DFT results

r²SCAN gives the strontium copper manganese oxide SrCu$_3$Mn$_4$O$_{12}$ (No. 204) a highest magnetic moment on any atom of 2.44 Bohr magnetons, a spontaneous magnetization of 0.56 T and an energy advantage of parallel spin alignment over the best alternative arrangement of 14 meV per magnetic atom.
GGA-PBE predicts that RbAsO2 (Pbcm) has a net magnetization of 0.00 Bohr magnetons per atom.
r²SCAN gives the lutetium iron sulfide Lu$_2$FeS$_4$ (No. 227) a highest magnetic moment on any atom of 3.39 Bohr magnetons, a spontaneous magnetization of 0.00 T and an energy advantage of parallel spin alignment over the best alternative arrangement of -9 meV per magnetic atom.
r2SCAN+rVV10 gives the beryllium chromium chloride Be$_2$CrCl$_6$ (No. 12) a highest magnetic moment on any atom of 3.40 Bohr magnetons, a spontaneous magnetization of 0.00 T and an energy advantage of parallel spin alignment over the best alternative arrangement of -1.4 meV per magnetic atom.
r²SCAN predicts that the niobium osmium antimonide Nb$_2$OsSb$_7$ (No. 139) has a density ρ of 8.91 g/cm3, a formation energy ΔE$_{cp}$ relative to the most competing phases of 146 meV/atom, an atomization energy per atom of 3.95 eV atom⁻¹ and a density of states at the Fermi energy of 0.53 per eV per atom.
r2SCAN+rVV10 gives the calcium indium arsenide CaIn$_2$As$_2$ (No. 166) a calculated E$_{gap}$ of 0.29 eV.
Measurements on TiAl2 (I41/amd) find a density of 3.512 g/cm³ (X-ray density). r²SCAN gives TiAl$_2$ intermetallic (No. 71) a density ρ of 3.50 g/cm3, a formation energy ΔE$_{cp}$ relative to the most competing phases of 270 meV/atom, an atomization energy per atom of 4.16 eV atom⁻¹ and a density of states at the Fermi energy of 0.83 per eV per atom.
r2SCAN+rVV10 gives YbAgBi intermetallic (No. 186) a formation enthalpy of -0.61 eV atom⁻¹.
HSE06 gives O46 Sm30 (No. 12) (remark: 4f levels left out) a calculated E$_{gap}$ of 5.40 eV.
r²SCAN predicts that the lithium magnesium nitride Li$_4$MgN$_2$ (No. 166) has a formation enthalpy of -0.57 eV atom⁻¹.
r²SCAN predicts that Ti4CoBi2 (I4/mcm) (remark: the magnetic order is undecided) has a net magnetization of 0.00 Bohr magnetons per atom.
r²SCAN predicts that CeMg3Al3C3 (R-3m) has a cell volume per atom of 15.6 Å^3/atom.
r2SCAN+D4 predicts that Cl3 O3 S2 (No. 2) (no spin) has a formation enthalpy of -0.66 eV atom⁻¹.
a learned potential, in random cells that it relaxed and DFT didn't gives LaMn2Ni3 (P6/mmm) (pair: Mn Ni) a chemical ordering energy from an ML potential on its own optimized structures, without DFT reoptimization of 44 meV/atom.
r²SCAN gives PdAg intermetallic (No. 227) a shear modulus μ of 47 GPa and a Young's modulus of 126 GPa.
GGA-PBE predicts that KIF$_4$ (potassium tetrafluoroiodate) (No. 221) has a formation enthalpy of -1.93 eV atom⁻¹.